Calculated properties

Formula	Space group	System	Theory	Result
Ba3Sr2Sb3	P63/mcm	-	r2SCAN+rVV10	electron mass (in the ab plane) 0.41 m_e; electron mass (along c) 0.28 m_e
tetragonal Au12Cu3Cr	P4/mmm, no. 123	-	r2SCAN with spin–orbit coupling	magnetic anisotropy constant 0.26 MJ/m³; magnetic anisotropy energy 0.43 meV per magnetic atom
rhombohedral Lu4Sr3O9	R32, no. 155	-	GW (G0W0 from r2SCAN)	theoretical least direct gap 5.34 eV; theoretical band gap with spin-orbit coupling 5.16 eV; theoretical least direct gap with spin-orbit coupling 5.16 eV
CuAu-I ordered InGaAs2	P-4m2	As on Ga's site	HSE06	transition level above valence band (+2/+1) 0.25 eV; transition level below conduction band (+2/+1) 0.46 eV; transition level above valence band (+1/0) 0.58 eV; transition level below conduction band (+1/0) 0.13 eV